Simulation summary

Task: estimate the r2SCAN meta-GGA result for an O atom (bonded to 4 In; to 3 In without the defect; 3.48 Å from the defect) at an O vacancy (charge 0; the missing O was bonded to 2 In and 1 Ga; nearest metals In at 1.7 Å, In at 1.8 Å, Ga at 2.2 Å, Ga at 2.9 Å and In at 3.4 Å) in low-density non-crystalline InGaZnO4 (mass density 5.24 g/cm³) (remark: not checked against measurements; a learned potential made the glass; with the core hole its sign may differ).
Answer: initial-state ΔBE(O 1s) vs. the O mean in the defect-free film -0.65 eV and O 1s binding energy shift in the initial-state approximation, relative to the same atom without the defect -0.16 eV

Task: estimate the r2SCAN meta-GGA result for an O atom (bonded to 1 In, 1 Ga and 1 Zn; 2.74 Å from the defect) at an O vacancy (charge +2; the missing O was bonded to 1 In, 2 Ga and 1 Zn; nearest metals Ga at 1.9 Å, Ga at 2.2 Å, Zn at 2.3 Å, In at 2.7 Å and Ga at 3.0 Å) in amorphous phase of In-Ga-Zn-O with 2:3:1 cation stoichiometry (remark: not checked against measurements; a learned potential made the glass; without the cell's charged background, about 0.2 eV higher per unit of positive charge; with the core hole its sign may differ).
Answer: initial-state ΔBE(O 1s) vs. the O mean in the defect-free film 0.03 eV and O 1s binding energy shift in the initial-state approximation, relative to the same atom without the defect 0.35 eV

Task: estimate the r2SCAN meta-GGA result for an O atom (bonded to 1 In, 1 Ga and 1 Zn; 3.17 Å from the defect) at interstitial H (charge -1; as a hydroxyl; nearest metals Ga at 2.3 Å, Zn at 2.5 Å, Zn at 2.5 Å, Zn at 2.5 Å and Ga at 2.6 Å) in amorphous In-Ga-Zn oxide (In:Ga:Zn = 4:2:3) (remark: not checked against measurements; a learned potential made the glass; it may ionize in a larger cell; metals trap two of the electrons, and in HSE06 such forms are almost never as stable as charge +1; without the cell's charged background, about 0.2 eV higher per unit of positive charge; with the core hole its sign may differ).
Answer: initial-state ΔBE(O 1s) vs. the O mean in the defect-free film -0.07 eV and O 1s binding energy shift in the initial-state approximation, relative to the same atom without the defect 0.05 eV

Task: estimate the r2SCAN meta-GGA result for an O atom (bonded to 3 In and 1 Zn; 3.43 Å from the defect) at an O vacancy (charge +2; the missing O was bonded to 2 In and 1 Ga; nearest metals In at 2.0 Å, In at 2.2 Å, Ga at 2.3 Å, In at 3.6 Å and Zn at 3.8 Å) in amorphous In-Ga-Zn oxide (In:Ga:Zn = 10:1:1) (remark: not checked against measurements; a learned potential made the glass; includes a lasting rearrangement of the glass; without the cell's charged background, about 0.2 eV higher per unit of positive charge; with the core hole its sign may differ).
Answer: initial-state ΔBE(O 1s) vs. the O mean in the defect-free film 0.16 eV and O 1s binding energy shift in the initial-state approximation, relative to the same atom without the defect 0.26 eV

Task: estimate the r2SCAN meta-GGA result for an O atom (bonded to 1 Ga and 3 Zn; 3.90 Å from the defect) at an O vacancy holding one H (charge +1; as H on metal; the missing O was bonded to 4 Zn; nearest metals Zn at 2.0 Å, Zn at 2.0 Å, Zn at 2.0 Å, Zn at 3.0 Å and Zn at 3.4 Å) in amorphous phase of In-Ga-Zn-O with 1:1:4 cation stoichiometry (remark: not checked against measurements; a learned potential made the glass; without the cell's charged background, about 0.2 eV higher per unit of positive charge; with the core hole its sign may differ).
Answer: initial-state ΔBE(O 1s) vs. the O mean in the defect-free film 0.12 eV and O 1s binding energy shift in the initial-state approximation, relative to the same atom without the defect -0.23 eV

Q: What does r2SCAN meta-GGA give for an O atom (bonded to 3 In and 1 Zn; 3.63 Å from the defect) at an O vacancy (charge 0; the missing O was bonded to 1 In, 1 Ga and 1 Zn; nearest metals Ga at 1.4 Å, In at 1.8 Å, Zn at 2.0 Å, In at 3.6 Å and In at 3.8 Å) in amorphous phase of In-Ga-Zn-O with 2:1:1 cation stoichiometry (remark: not checked against measurements; a learned potential made the glass; with the core hole its sign may differ)?
A: The initial-state ΔBE(O 1s) vs. the O mean in the defect-free film is 0.55 eV and the O 1s binding energy shift in the initial-state approximation, relative to the same atom without the defect is 0.04 eV.

Q: What does r2SCAN meta-GGA give for an O atom (bonded to 2 Ga and 1 Zn; 3.49 Å from the defect) at interstitial H (charge -1; as a hydroxyl; nearest metals Ga at 2.5 Å, Ga at 2.6 Å, Ga at 2.6 Å, In at 2.7 Å and Ga at 3.4 Å) in amorphous phase of In-Ga-Zn-O with 1:2:1 cation stoichiometry (remark: not checked against measurements; a learned potential made the glass; metals trap two of the electrons, and in HSE06 such forms are almost never as stable as charge +1; includes a lasting rearrangement of the glass; without the cell's charged background, about 0.2 eV higher per unit of positive charge; with the core hole its sign may differ)?
A: The initial-state ΔBE(O 1s) vs. the O mean in the defect-free film is 0.04 eV and the O 1s binding energy shift in the initial-state approximation, relative to the same atom without the defect is -0.12 eV.

Task: estimate the r2SCAN meta-GGA result for an O atom (bonded to 4 Zn; to 3 Zn without the defect; 3.12 Å from the defect) at interstitial H (charge +1; as a hydroxyl; nearest metals Zn at 2.3 Å, In at 2.5 Å, Zn at 2.7 Å, Zn at 2.7 Å and Zn at 2.8 Å) in amorphous In-Zn mixed oxide with a molar In-to-Zn ratio of 1:3 (remark: not checked against measurements; a learned potential made the glass; includes a lasting rearrangement of the glass; without the cell's charged background, about 0.2 eV higher per unit of positive charge; with the core hole its sign may differ).
Answer: initial-state ΔBE(O 1s) vs. the O mean in the defect-free film 0.13 eV and O 1s binding energy shift in the initial-state approximation, relative to the same atom without the defect 0.22 eV

Q: What does r2SCAN meta-GGA give for an O atom (bonded to 2 In and 1 Ga; 3.51 Å from the defect) at an O vacancy (charge 0; the missing O was bonded to 2 In and 1 Ga; nearest metals In at 1.6 Å, In at 1.8 Å, Ga at 2.8 Å, In at 3.2 Å and In at 3.9 Å) in amorphous phase of In-Ga-Zn-O with 4:1:1 cation stoichiometry (remark: not checked against measurements; a learned potential made the glass; includes a lasting rearrangement of the glass; with the core hole its sign may differ)?
A: The initial-state ΔBE(O 1s) vs. the O mean in the defect-free film is -0.46 eV and the O 1s binding energy shift in the initial-state approximation, relative to the same atom without the defect is -0.13 eV.

Q: What does r2SCAN meta-GGA give for an O atom (bonded to 1 In, 1 Ga and 2 Zn; 3.09 Å from the defect) at an O vacancy (charge 0; the missing O was bonded to 1 Ga and 2 Zn; nearest metals Ga at 1.5 Å, Zn at 1.6 Å, Zn at 2.0 Å, Zn at 3.5 Å and Zn at 3.6 Å) in amorphous phase of In-Ga-Zn-O with 1:1:2 cation stoichiometry (remark: not checked against measurements; a learned potential made the glass; with the core hole its sign may differ)?
A: The initial-state ΔBE(O 1s) vs. the O mean in the defect-free film is 0.05 eV and the O 1s binding energy shift in the initial-state approximation, relative to the same atom without the defect is -0.15 eV.

Q: What does r2SCAN meta-GGA give for an O atom (bonded to 3 In and 1 Zn; 3.48 Å from the defect) at interstitial H (charge -1; as a hydroxyl; nearest metals Zn at 2.5 Å, In at 2.6 Å, In at 2.7 Å, Zn at 2.8 Å and In at 2.8 Å) in amorphous In-Zn mixed oxide with a molar In-to-Zn ratio of 1:1 (remark: not checked against measurements; a learned potential made the glass; it may ionize in a larger cell; metals trap two of the electrons, and in HSE06 such forms are almost never as stable as charge +1; includes a lasting rearrangement of the glass; without the cell's charged background, about 0.2 eV higher per unit of positive charge; with the core hole its sign may differ)?
A: The initial-state ΔBE(O 1s) vs. the O mean in the defect-free film is 0.31 eV and the O 1s binding energy shift in the initial-state approximation, relative to the same atom without the defect is 0.06 eV.

Q: What does r2SCAN meta-GGA give for an O atom (bonded to 2 In and 2 Zn; 3.00 Å from the defect) at interstitial H (charge +1; as a hydroxyl; nearest metals Zn at 2.4 Å, Zn at 2.5 Å, In at 2.6 Å, In at 2.7 Å and In at 2.9 Å) in amorphous In-Zn mixed oxide with a molar In-to-Zn ratio of 2:1 (remark: not checked against measurements; a learned potential made the glass; without the cell's charged background, about 0.2 eV higher per unit of positive charge; with the core hole its sign may differ)?
A: The initial-state ΔBE(O 1s) vs. the O mean in the defect-free film is 0.15 eV and the O 1s binding energy shift in the initial-state approximation, relative to the same atom without the defect is 0.11 eV.

Task: estimate the r2SCAN meta-GGA result for an O atom (bonded to 2 In and 1 Ga; to 2 In and 2 Ga without the defect; 2.07 Å from the defect) at an O vacancy (charge +2; the missing O was bonded to 3 In and 1 Ga; nearest metals In at 2.2 Å, Ga at 2.3 Å, In at 2.3 Å, In at 2.8 Å and Ga at 3.1 Å) in amorphous In-Ga mixed oxide with a molar In-to-Ga ratio of 3:1 (remark: not checked against measurements; a learned potential made the glass; without the cell's charged background, about 0.2 eV higher per unit of positive charge; with the core hole its sign may differ).
Answer: initial-state ΔBE(O 1s) vs. the O mean in the defect-free film 0.65 eV and O 1s binding energy shift in the initial-state approximation, relative to the same atom without the defect 0.36 eV

Q: What does r2SCAN meta-GGA give for an O atom (bonded to 4 In; 3.91 Å from the defect) at an O vacancy (charge 0; the missing O was bonded to 4 In; nearest metals In at 1.6 Å, In at 2.1 Å, In at 2.1 Å and In at 2.7 Å) in amorphous In2O3 (remark: not checked against measurements; a learned potential made the glass; it may ionize in a larger cell; with the core hole its sign may differ)?
A: The initial-state ΔBE(O 1s) vs. the O mean in the defect-free film is -0.10 eV and the O 1s binding energy shift in the initial-state approximation, relative to the same atom without the defect is -0.06 eV.

Task: estimate the r2SCAN meta-GGA result for an O atom (bonded to 1 In, 1 Ga and 2 Zn; 2.83 Å from the defect) at interstitial H (charge -1; as a hydroxyl; nearest metals Zn at 2.4 Å, Zn at 2.5 Å, Zn at 2.5 Å, Ga at 2.7 Å and In at 2.8 Å) in amorphous phase of In-Ga-Zn-O with 5:1:6 cation stoichiometry (remark: not checked against measurements; a learned potential made the glass; it may ionize in a larger cell; metals trap two of the electrons, and in HSE06 such forms are almost never as stable as charge +1; includes a lasting rearrangement of the glass; without the cell's charged background, about 0.2 eV higher per unit of positive charge; with the core hole its sign may differ).
Answer: initial-state ΔBE(O 1s) vs. the O mean in the defect-free film 0.28 eV and O 1s binding energy shift in the initial-state approximation, relative to the same atom without the defect 0.09 eV

Q: What does r2SCAN meta-GGA give for an O atom (bonded to 2 In and 2 Ga; 2.99 Å from the defect) at an O vacancy holding one H (charge +1; as H on metal; the missing O was bonded to 2 In and 2 Ga; nearest metals In at 2.2 Å, Ga at 2.4 Å, Ga at 2.4 Å, In at 2.8 Å and Ga at 3.4 Å) in amorphous In-Ga mixed oxide with a molar In-to-Ga ratio of 1:1 (remark: not checked against measurements; a learned potential made the glass; without the cell's charged background, about 0.2 eV higher per unit of positive charge; with the core hole its sign may differ)?
A: The initial-state ΔBE(O 1s) vs. the O mean in the defect-free film is 0.17 eV and the O 1s binding energy shift in the initial-state approximation, relative to the same atom without the defect is -0.05 eV.

Task: estimate the r2SCAN meta-GGA result for an O atom (bonded to 3 In and 1 Ga; 3.97 Å from the defect) at an O vacancy (charge +2; the missing O was bonded to 2 In and 1 Zn; nearest metals Zn at 2.1 Å, In at 2.2 Å, In at 2.3 Å, In at 3.3 Å and Zn at 3.5 Å) in amorphous phase of In-Ga-Zn-O with 2:1:3 cation stoichiometry (remark: not checked against measurements; a learned potential made the glass; without the cell's charged background, about 0.2 eV higher per unit of positive charge; with the core hole its sign may differ).
Answer: initial-state ΔBE(O 1s) vs. the O mean in the defect-free film -0.14 eV and O 1s binding energy shift in the initial-state approximation, relative to the same atom without the defect 0.08 eV

Task: estimate the r2SCAN meta-GGA result for an O atom (bonded to 1 In and 3 Zn; 3.78 Å from the defect) at interstitial H (charge -1; as H on metal; nearest metals In at 1.8 Å, In at 2.3 Å, In at 2.4 Å, Zn at 2.7 Å and In at 3.4 Å) in amorphous phase of In-Ga-Zn-O with 5:1:3 cation stoichiometry (remark: not checked against measurements; a learned potential made the glass; usually not the lowest form at this charge; includes a lasting rearrangement of the glass; without the cell's charged background, about 0.2 eV higher per unit of positive charge; with the core hole its sign may differ).
Answer: initial-state ΔBE(O 1s) vs. the O mean in the defect-free film 0.27 eV and O 1s binding energy shift in the initial-state approximation, relative to the same atom without the defect 0.04 eV